optB88-vdW//PBE0-D3(BJ) run on gas-phase reaction Al(CH2CHCH2)(N(CH3)2)2 → Al(N(CH3)2)2 + CH2CHCH2 (remark: not checked against measurements) finished: reaction enthalpy at 298 K = 258.4 kJ/mol
RPBE//PBE0-D3(BJ) run on gas-phase reaction NiCp2 → NiCp + Cp (remark: not checked against measurements) finished: reaction enthalpy at 298 K = 297.9 kJ/mol
r2SCAN+rVV10//PBE0-D3(BJ) run on gas-phase reaction WOF2 → WOF + F finished: reaction enthalpy at 298 K = 591.1 kJ/mol
CCSD(T)//ωB97X-D3(BJ) run on gas-phase silyl group transfer between GeCl4 and Si2H6 producing GeCl3SiH3 and SiH3Cl (remark: not checked against measurements) finished: reaction enthalpy at 298 K = -53.7 kJ/mol
RPBE//PBE0-D3(BJ) run on gas-phase reaction Co(CH2CHCH2)(CO)3 → Co(CO)3 + CH2CHCH2 (remark: not checked against measurements) finished: reaction enthalpy at 298 K = 200.3 kJ/mol
RPBE//PBE0-D3(BJ) run on gas-phase reaction SiCl(CH3)3 → SiCl(CH2)(CH3)2 + H (remark: not checked against measurements) finished: reaction enthalpy at 298 K = 400.6 kJ/mol
ωB97M-V//ωB97X-D3(BJ) run on gas-phase proton-transfer reaction AlF3 + HCl → AlClF2 + HF finished: reaction enthalpy at 298 K = 23.9 kJ/mol, Gibbs energy of reaction at 100 °C and 1 bar = 20.8 kJ/mol, Gibbs energy of reaction at 200 °C and 1 bar = 20.0 kJ/mol, Gibbs energy of reaction at 300 °C and 1 bar = 19.1 kJ/mol, Gibbs energy of reaction at 400 °C and 1 bar = 18.1 kJ/mol
PW6B95-D3(BJ)//ωB97X-D3(BJ) run on gas-phase ligand-exchange reaction SiCl4 + AlI3 → SiCl3I + AlClI2 (remark: not checked against measurements) finished: reaction enthalpy at 298 K = 10.0 kJ/mol
ωB97M(2)//PBE0-D3(BJ) run on the gas-phase reaction MoO2(iPr-amd)2 + NH3 → MoO2(NH2)(iPr-amd) + HiPr-amd, iPr-amd: N,N'-diisopropylacetamidinato (remark: not checked against measurements) finished: reaction enthalpy at 298 K = 71.8 kJ/mol
PW6B95-D3(BJ)//ωB97X-D3(BJ) run on the gas-phase ligand exchange MoF5 + AlCl3 → MoClF4 + AlCl2F (remark: not checked against measurements) finished: reaction enthalpy at 298 K = -30.1 kJ/mol
r2SCAN-D4//ωB97X-D3(BJ) run on gas-phase reaction Hf(CH3O)3Cp + B(OH)(OSiH3)2 → Hf(OB(OSiH3)2)(CH3O)2Cp + CH3OH, second reactant: a molecular model of boron's hydroxyl; surface modeled: silica (remark: not checked against measurements) finished: reaction enthalpy at 298 K = -11.0 kJ/mol
PBE0-D3(BJ) run on the gas-phase reaction BiH2(SMe) → BiH + MeSH (remark: not checked against measurements; spin-orbit coupling is treated only roughly) finished: reaction enthalpy at 298 K = 59.3 kJ/mol, reaction entropy at 298 K and 1 bar = 134 J/(mol K)
ωB97M-V//PBE0-D3(BJ) run on gas-phase reaction SiPh(OMe)3 + H2O → SiPh(OH)(OMe)2 + MeOH (remark: not checked against measurements) finished: reaction enthalpy at 298 K = 3.8 kJ/mol, Gibbs energy of reaction at 298 K and 1 bar = -1 kJ/mol, Gibbs energy of reaction at 500 K and 1 bar = -5 kJ/mol, Gibbs energy of reaction at 700 K and 1 bar = -11 kJ/mol
PBE0-D3(BJ) run on gas-phase reaction Bi(NiPr2)3 → BiH(NiPr2)2 + iPrN=CMe2 (remark: not checked against measurements) finished: reaction enthalpy at 298 K = 56.0 kJ/mol, reaction entropy at 298 K and 1 bar = 228 J/(mol K)
CCSD(T)//PBE0-D3(BJ) run on gas-phase reaction CH3CHCHCCH → CH3CCCCH + H2 (remark: not checked against measurements) finished: reaction enthalpy at 298 K = 161.4 kJ/mol
ωB97M(2)//PBE0-D3(BJ) run on gas-phase reaction GeMe3(NMe2) → GeHMe3 + MeN=CH2 (remark: not checked against measurements) finished: reaction enthalpy at 298 K = 106.0 kJ/mol
ωB97M(2)//PBE0-D3(BJ) run on gas-phase reaction SiH3Et → SiH2 + C2H6 finished: reaction enthalpy at 298 K = 220.8 kJ/mol
CCSD(T)//PBE0-D3(BJ) run on gas-phase reaction AsH2(OMe) → AsH3 + HCHO (remark: not checked against measurements) finished: reaction enthalpy at 298 K = 57.9 kJ/mol
r2SCAN-D4//PBE0-D3(BJ) run on gas-phase reaction Mn(iPr-amd)2 + H2O → Mn(OH)(iPr-amd) + HiPr-amd, iPr-amd: N,N'-diisopropylacetamidinato (remark: not checked against measurements) finished: reaction enthalpy at 298 K = 48.2 kJ/mol
r2SCAN-D4//PBE0-D3(BJ) run on gas-phase reaction Al(CH3O)(CH3)2 → Al(CH3O) + C2H6 (remark: not checked against measurements) finished: reaction enthalpy at 298 K = 123.8 kJ/mol
ωB97M-V//PBE0-D3(BJ) in PySCF run on gas-phase reaction W(C6H6)2 → W(C6H6) + C6H6 (remark: not checked against measurements; a ground state's spin is unsure) finished: reaction enthalpy at 298 K = 376.6 kJ/mol
PW6B95-D3(BJ)//ωB97X-D3(BJ) run on the gas-phase oxidative addition PtCl2(CO)2 + CH3OH → PtH(CH3O)Cl2(CO)2 (remark: the same calculation in ωB97M-V missed its lab check on transition metals' reaction enthalpies) finished: reaction enthalpy at 298 K = 186.1 kJ/mol
PBE0-D3(BJ) run on gas-phase reaction Zr(MeCp)2Me(OMe) + H2O → Zr(MeCp)2(OH)(OMe) + CH4 (remark: not checked against measurements) finished: reaction enthalpy at 298 K = -139.2 kJ/mol, reaction entropy at 298 K and 1 bar = -7 J/(mol K)
PBE0-D3(BJ)//ωB97X-D3(BJ) run on the gas-phase addition MoOF4 + H2O → Mo(OH)2F4 (remark: not checked against measurements) finished: reaction enthalpy at 298 K = 36.3 kJ/mol
PBE0-D3(BJ)//ωB97X-D3(BJ) run on bimolecular gas-phase insertion step SiCl2 + MoF6 → Mo(SiCl2F)F5 (remark: the same calculation in ωB97M-V missed its lab check on transition metals' reaction enthalpies; a species has a lower, rearranged form) finished: reaction enthalpy at 298 K = -190.0 kJ/mol
ωB97M-V//PBE0-D3(BJ) run on the gas-phase reaction Rh(iPr-amd)3 + NH3 → Rh(NH2)(iPr-amd)2 + HiPr-amd, iPr-amd: N,N'-diisopropylacetamidinato (remark: not checked against measurements) finished: reaction enthalpy at 298 K = 148.3 kJ/mol, Gibbs energy of reaction at 298 K and 1 bar = 118 kJ/mol, Gibbs energy of reaction at 500 K and 1 bar = 98 kJ/mol, Gibbs energy of reaction at 700 K and 1 bar = 79 kJ/mol
ωB97M(2)//PBE0-D3(BJ) run on gas-phase reaction Ca(OEt)2 → Ca(OH)(OEt) + C2H4 (remark: not checked against measurements) finished: reaction enthalpy at 298 K = 56.6 kJ/mol
CCSD(T)//ωB97X-D3(BJ) run on protonolysis reaction Zn(C2H5)2 + HN(CH3)2 → Zn(N(CH3)2)(C2H5) + C2H6 in the gas phase finished: reaction enthalpy at 298 K = -44.2 kJ/mol
ωB97M-V//PBE0-D3(BJ) run on the gas-phase reaction SiH2Br2 → SiHBr + HBr finished: reaction enthalpy at 298 K = 262.8 kJ/mol, Gibbs energy of reaction at 298 K and 1 bar = 218 kJ/mol, Gibbs energy of reaction at 500 K and 1 bar = 187 kJ/mol, Gibbs energy of reaction at 700 K and 1 bar = 156 kJ/mol
ωB97M(2)//PBE0-D3(BJ) run on gas-phase reaction RuI3 → RuI2 + I (remark: not checked against measurements; spin-orbit coupling is treated only roughly) finished: reaction enthalpy at 298 K = 172.4 kJ/mol
rev-vdW-DF2//PBE0-D3(BJ) run on gas-phase reaction Hdmap → CH3CHCHN(CH3)CH3 + H2O, Hdmap: 1-dimethylamino-2-propanol (remark: not checked against measurements) finished: reaction enthalpy at 298 K = 34.6 kJ/mol
PW6B95-D3(BJ)//ωB97X-D3(BJ) (ωB97X-V for some structures) run on the gas-phase addition MoOCl3 + BH3 → MoH(BH2O)Cl3 (remark: not checked against measurements) finished: reaction enthalpy at 298 K = -84.1 kJ/mol